Computed values

HSE06 on r2SCAN+rVV10 geometries gives a freestanding (210)-oriented antipolar Pbca Hf0.5Zr0.5O2 thin film with a thickness of 3 cation layers (indices defined for lattice constants 10.0, 5.2, 5.1 Å, hafnium and zirconium occupying alternate planes, nothing adsorbed) (remark: not checked against measurements; it may have no barrier to the lower form; only metastable; the k-mesh can miss a band edge) an electron affinity measured from the bulk EC to the mean of the two surface vacuum levels of 1.13 eV.

r2SCAN+rVV10 gives a free-standing (110) slab of tetragonal (P42/nmc) ZrO2 with 2 cation layers (indices in the a, b, c = 3.6, 3.6, 5.2 Å setting, adsorbate-free, no symmetry breaking allowed) (remark: not checked against measurements; keeps its phase only while its symmetry is held; the k-mesh can miss a band edge) an electron affinity measured from the bulk EC to the mean of the two surface vacuum levels of 2.90 eV.

r2SCAN+rVV10 predicts that a free-standing (112) film of 8 cation layers cut from tetragonal (P42/nmc) HfO2 (indexed on a 3.6 × 3.6 × 5.2 Å cell, at -3% biaxial strain, bare) (remark: not checked against measurements; it may have no barrier to the lower form; only metastable; the k-mesh can miss a band edge) has an electron affinity measured from the bulk EC to the mean of the two surface vacuum levels of 2.10 eV.

one-shot HSE06 on r2SCAN+rVV10 orbitals and geometries gives a free-standing (100) film of 6 cation layers cut from brookite (Pbca) TiO2 (indexed on a 9.2 × 5.4 × 5.1 Å cell, in-plane lattice relaxed, with areas as cut, bare) (remark: not checked against measurements; one-shot gaps come out too wide in this compound; the k-mesh can miss a band edge) an electron affinity measured from the bulk EC to the mean of the two surface vacuum levels of 4.56 eV.

one-shot HSE06 on r2SCAN+rVV10 orbitals and geometries predicts that C2/m β-Ga2O3 as a free-standing (100) film of 6 cation layers (12.2 × 3.0 × 5.8 Å cell setting, 2×1 lateral supercell, uptake of 4 HF per 35 Å² of each surface) (remark: not checked against measurements; some molecules are loosely bound and turn easily; sensitive to the arrangement of H; the k-mesh can miss a band edge) has an electron affinity measured from the bulk EC to the mean of the two surface vacuum levels of 5.06 eV.

r2SCAN+rVV10 gives a free-standing (110) film of 7 cation layers cut from zinc blende (F-43m) AlN (indices based on a 4.4 × 4.4 × 4.4 Å unit cell, bare surfaces) (remark: not checked against measurements; the k-mesh can miss a band edge) an electron affinity measured from the bulk EC to the mean of the two surface vacuum levels of 2.59 eV.

HSE06 on r2SCAN+rVV10 geometries predicts that a free-standing (0001) film of 6 cation layers cut from layered hexagonal (P63/mmc) GaN (indices based on a 3.3 × 3.3 × 4.7 Å unit cell, bare surfaces) (remark: not checked against measurements; the k-mesh can miss a band edge) has an electron affinity measured from the bulk EC to the mean of the two surface vacuum levels of 2.62 eV.